With PBE0-D3(BJ), we obtain for gaseous BiMe2(CF3) a molecular dipole of 3.06 D, a HOMO level of -7.31 eV, a theoretical HOMO/LUMO gap, ΔE_H-L of 6.54 eV, a zero-point vibrational energy of 224.0 kJ mol⁻¹, a standard-state entropy at 298 K of 426 J/(mol K) and a harmonic wavenumber of the most intense infrared absorption of 1114 1/cm. With r2SCAN, we obtain for tetragonal (P42/nmc) HfO2:Ca with Ca at a cation-site fraction of 6.25% and compensating V_O at an O-site fraction of 3.12% (in-plane lattice fixed to the polar phase's (111) plane at +2% biaxial strain, most stable orientation of this phase, one Hf30Ca2O62 special quasirandom structure) (remark: not checked against measurements; the tetragonal cell is distorted, and is tetragonal only on average) a mean high-frequency relative permittivity of 4.60. Calculations on the aqueous Si(OH)3-OSi(OH)3 + OH⁻ reaction (Si–O cleavage, SiO2 cluster model) (associative pathway, 2 additional explicit waters, etchant concentration 1 mol/L) with PBE0-D3(BJ)/SMD//B3LYP-D4 (remark: this method missed its lab check) yield a free energy of activation ΔG_act (25 °C, max. rise from reactants or any prior minimum) of 48.2 kJ mol⁻¹ and a common logarithm of the transition-state theory (TST) rate per bond per second in 1 molar etchant at 25 °C of 4.4. Calculations on C on an interstitial site at the 90° (edge) 1/2⟨110⟩ dislocation in Cu (copper) (Fm-3m) (b = 1/2⟨110⟩, line direction ⟨112⟩, slip plane (111), defect spacing of 8.7 Å along the line) with r²SCAN on PBEsol geometries (remark: this method missed its lab check) yield a binding energy to the dislocation (positive = attractive) of 0.41 eV. Calculations on randomly located oxygen interstitial defects (O_i) in NiAl (nickel monoaluminide) (Pm-3m) (defect-to-lattice-site ratio 11.8:100) with r²SCAN on PBEsol geometries yield a density of states at the Fermi level of 0.35 states/(eV atom). Calculations on interstitial O at the intrinsic stacking fault on (111) in Ge (Fd-3m) (charge 0, relative to its lowest site in the bulk) with PBEsol on rescaled r²SCAN geometries (VASP) (remark: not checked against measurements) yield an E_seg (0.1 Å from the fault midplane, coordinated by 2 Ge) of -0.106 eV. Calculations on the Cl_i-S_Si complex in diamond cubic silicon (Fd-3m) (M_tot = 0 μ_B at q = +1, M_tot = 1 μ_B at q = 0) with DD-r²SCAN (remark: it has rearranged away from the named sites; one vibration describes it poorly; such values missed their lab check) yield a dimensionless Huang–Rhys coupling constant S for the defect relaxing in charge state +1 from its charge 0 geometry of 20, an effective vibrational quantum ħΩ at charge +1 along the generalized coordinate Q between charge states +1 and 0 of 22 meV, an effective vibrational quantum ħΩ at charge 0 along the generalized coordinate Q between charge states +1 and 0 of 12 meV and an emission FWHM at 0 K for hole capture in charge state 0 of 0.04 eV. Calculations on ZnEt2 adsorbed on bare monoclinic HfO2(-111) (coverage 0.76 per nm², intact) with r²SCAN+rVV10 yield a shortest C-Hf bond length between adsorbate and surface of 2.76 Å, a shortest Zn-O bond length between adsorbate and surface of 2.08 Å, a largest Δd(Zn-C) on adsorption of 0.102 Å and a largest Δd(C-H) on adsorption of 0.011 Å.